According to HSEsol, K5AgPb3I12 (#6) has a density of 4.01 g/cm3 and an energy above the lowest-energy combination of other phases of 22 meV atom⁻¹.
According to DFT (r2SCAN), Tl2Mg12Zn12Te13Se13(1-20) (#1) has a γ_surf of 0.45 J m⁻².
According to a learned potential, harmonic, on a structure that the potential relaxed and DFT didn't, La2LuGa4AlO12 (#142) has a MLIP-predicted lowest ω_opt(Γ) (< 0 if imaginary) of 76 cm⁻¹, a highest Γ-point phonon frequency without LO-TO splitting (machine-learning potential) of 792 cm⁻¹, a lowest cell-doubling zone-boundary phonon frequency (MLIP, imaginary modes shown as negative) of 70 cm⁻¹, a MLIP minimum phonon frequency ω_min (negative if imaginary, otherwise 0) of 0 cm⁻¹, a highest phonon frequency from a machine-learned interatomic potential of 792 cm⁻¹ and a first moment of the normalised phonon DOS from a machine-learned potential of 370 cm⁻¹.
At the DFT (r2SCAN) level, CaNd3Ru4O12(001) (#6) shows a γ_surf of 1.47 J m⁻².
According to DFT (r2SCAN), Y2Si3 (Cmcm) has a theoretical E_g of 0.00 eV.
At the RPBE level, Mg36Hf4BiN3(0001) (#164) shows a chlorine adsorption energy calculated with the RPBE functional of -1.55 eV, an OH adsorption energy (RPBE) of -1.29 eV and a RPBE adsorption energy of Cl relative to that of OH of -0.26 eV.
At the r2SCAN0 level, Ba16InZr3O24 (#1) shows a ΔH_f of -2.94 eV per atom.
At the hybrid DFT (HSE06) level, Rb3Li2CuSb2 (R-3m) shows a theoretical E_g of 1.68 eV.